First-principles data

At the r²SCAN level, the (111) surface of TiCuGeAs in P4/nmm shows a work function of 4.5 eV.
At the r²SCAN level, the (102) surface of ZrCuSiP in P4/nmm shows a work function of 4.2 eV.